Computed values

La2O6SrZr (R3) by r2SCAN => energy separation between the two highest valence bands 0.06 eV